DFT results

DFT-r2SCAN run on amorphous InGaZnO₄ with a low mass density of 5.53 g cm⁻³, O atom (bonded to 1 In, 1 Ga and 1 Zn; 3.28 Å from the defect) at an O vacancy holding one H (charge +1; as H on metal; the missing O was bonded to 3 In and 1 Ga; nearest metals Ga at 1.9 Å, In at 2.3 Å, In at 2.4 Å, In at 2.5 Å and In at 3.0 Å) (remark: not checked against measurements; a learned potential made the glass; without the cell's charged background, about 0.2 eV higher per unit of positive charge; with the core hole its sign may differ) finished: O 1s binding energy shift in the initial-state approximation, relative to the O mean in the pristine film = -0.26 eV, defect-induced initial-state shift in the O 1s binding energy of the same atom = 0.16 eV